CaPbBr$_4$ in No. 14 by r2SCAN -> density-of-states mass of the electrons 0.56 mₑ, electron mass in the lightest direction 0.28 mₑ, electron mass in the heaviest direction 1.72 mₑ, electrons' distance to the next band at their edge 0.62 eV, density-of-states mass of the holes 0.83 mₑ, hole mass in the lightest direction 0.69 mₑ
RbLaPdO$_3$ in No. 12 by r2SCAN -> density-of-states mass of the electrons 1.74 mₑ, electron mass in the lightest direction 0.18 mₑ, electron mass in the heaviest direction 31.69 mₑ, electrons' distance to the next band at their edge 0.25 eV, density-of-states mass of the holes 6.67 mₑ, hole mass in the lightest direction 1.26 mₑ
BaMn$_2$As$_2$ in No. 139 by r2SCAN -> density-of-states mass of the electrons 0.64 mₑ, electron mass in the lightest direction 0.29 mₑ, electron mass in the heaviest direction 0.97 mₑ, electrons' distance to the next band at their edge 0.45 eV, density-of-states mass of the holes 1.69 mₑ, hole mass in the lightest direction 0.48 mₑ
SrBeO2 in Cmce by r2SCAN -> density-of-states mass of the electrons 0.51 mₑ, electron mass in the lightest direction 0.35 mₑ, electron mass in the heaviest direction 0.71 mₑ, electrons' distance to the next band at their edge 0.69 eV, density-of-states mass of the holes 3.02 mₑ, hole mass in the lightest direction 1.13 mₑ